formula  case  method  remark  log10 of the uptake rate on Ru(0001) over that on SiOCH (150 °C)  log10 of the uptake rate on Ru(0001) over that on SiOCH (250 °C)  log10 of the uptake rate on Ru(0001) over that on SiOCH (350 °C)
pristine Ru(0001) against a methylated amorphous SiO2 model of SiOCH bearing 2.8 Si-CH3 and 1.4 OH groups per nm²  initial uptake of RuO4 after the inhibitor butanal (100 Pa; a layer with a one-molecule gap in each cell wherever it stays), precursor at 10 Pa  transition-state theory on rev-vdW-DF2//r2SCAN+rVV10 (no better than guessing on published processes)  this method missed its lab check on sticking probabilities; first steps on ideal surfaces, not a film's selectivity; one patch of a glass that a learned potential made; the slab may have a lower form; this approach missed its lab check on selectivity; uptake on Ru(0001) may be too high; uptake on SiOCH may be too low  13.8  11.9  10.6